Compound, Space group, System, Method, Remark, Result
molybdenum phosphide MoP2, #36, "(010)-oriented surface, 11.1 Å film", DFT (r2SCAN), -, mean distance to the nearest neighbour 2.265 Å; distance between the film's outermost nuclei 10.07 Å; shortest distance between two atoms 2.141 Å
Ti2N2ClBr, #25, "free-standing 2D crystal, 3 layers", PBE+D3(BJ), -, mean distance to the nearest neighbour 2.174 Å; height between the outermost atoms 21.39 Å; mean spacing of the layers 8.024 Å
intermetallic Fe2Co4Ni(100) surface, #12, 9.9 Å film, DFT-PBEsol, -, mean distance to the nearest neighbour 2.411 Å; distance between the film's outermost nuclei 9.038 Å; shortest distance between two atoms 2.389 Å
TaMoS2Te2, #8, "free-standing 2D crystal, 1 layer", PBE+D3(BJ), -, mean distance to the nearest neighbour 2.530 Å; height between the outermost atoms 3.392 Å; lattice constant a 3.420 Å; lattice constant b 5.935 Å
eta carbide (Fe2C), -, "(001)-oriented surface, 5.6 Å film", DFT-PBEsol, -, mean distance to the nearest neighbour 1.865 Å; distance between the film's outermost nuclei 4.284 Å; shortest distance between two atoms 1.832 Å
intermetallic Ru2CoCuAl2(100) surface, #65, 4.1 Å film, DFT-PBE, -, mean distance to the nearest neighbour 2.501 Å; distance between the film's outermost nuclei 3.013 Å; shortest distance between two atoms 2.466 Å
intermetallic MnCo(11-20) surface, #187, 8.5 Å film, DFT-PBEsol, doubtful, mean distance to the nearest neighbour 2.333 Å; distance between the film's outermost nuclei 7.122 Å; shortest distance between two atoms 2.273 Å
HfZr2S6, P-3m1, "(11-20) surface, 9.4 Å film", DFT (r2SCAN), -, mean distance to the nearest neighbour 2.486 Å; distance between the film's outermost nuclei 8.668 Å; shortest distance between two atoms 2.467 Å
intermetallic PtNi3Al4(110) surface, #123, 4.1 Å film, DFT-PBEsol, -, mean distance to the nearest neighbour 2.452 Å; distance between the film's outermost nuclei 2.198 Å; shortest distance between two atoms 2.430 Å
ruthenium nickel nitride RuNi3N, #12, "(010)-oriented surface, 8.9 Å film", DFT-PBE, -, mean distance to the nearest neighbour 1.880 Å; distance between the film's outermost nuclei 8.465 Å; shortest distance between two atoms 1.770 Å
intermetallic LiAl3(100) surface, #139, 6.1 Å film, DFT-PBE, -, mean distance to the nearest neighbour 2.786 Å; distance between the film's outermost nuclei 4.444 Å; shortest distance between two atoms 2.715 Å
Cd2I3Cl, #166, "free-standing 2D crystal, 3 layers", r2SCAN+D3(BJ), -, mean distance to the nearest neighbour 2.871 Å; height between the outermost atoms 17.23 Å; mean spacing of the layers 6.843 Å